Simulation summary

BaWO3F2 (P2_1) | HSE | optical dielectric constant: 2.88 | wavenumber of the lowest optical phonon at the Γ point: 56 cm^-1 | maximum zone-center phonon frequency with LO-TO splitting: 1002 cm^-1
BaLaScTaO6 (F-43m) | r²SCAN | volumetric mass density: 7.28 g/cm^3 | decomposition energy ΔEd (compound minus competing phases): 127 meV/atom | crystal binding energy relative to isolated atoms: 6.91 eV per atom | density of states at the Fermi level: 0.34 per eV per atom